Simulation summary

Formula  Symmetry  Theory  Remark  Δρ0 per at.% excess Si, Mo-vacancy-compensated, dilute limit [uOhm cm]
MoSi2  I4/mmm  PBEsol + defect scattering theory  not checked against measurements; only the initial slope, as a whole at.% may add far less  134